DFT results

formula & symmetry & system & functional & result \\
\hline
TaWCo6 & I4mm & - & GAM & optical reflectivity at a wavelength of 589 nm 65.65 %; n(589 nm) 4.355; imaginary refractive index (589 nm) 4.694; n(193 nm) 0.977; imaginary refractive index (193 nm) 2.371 \\
As$_2$N$_2$NiSnTh$_2$ & P$\bar{4}$m2 & - & BEEF-vdW & optical reflectivity at a wavelength of 589 nm 43.47 %; n(589 nm) 4.311; imaginary refractive index (589 nm) 1.516; n(193 nm) 1.160; imaginary refractive index (193 nm) 2.271 \\
MgO$_3$V & Cmcm & (010) in-plane biaxial strain of -3% & r2SCAN meta-GGA & optical reflectivity at a wavelength of 589 nm 15.29 %; n(589 nm) 2.274; imaginary refractive index (589 nm) 0.135; n(193 nm) 1.924 \\
ordered Ti$_3$In$_{0.5}$Ga$_{0.5}$N & P4/mmm & - & r2SCAN meta-GGA & optical reflectivity at a wavelength of 589 nm 53.36 %; n(589 nm) 4.150; imaginary refractive index (589 nm) 3.011; n(193 nm) 1.302; imaginary refractive index (193 nm) 2.490 \\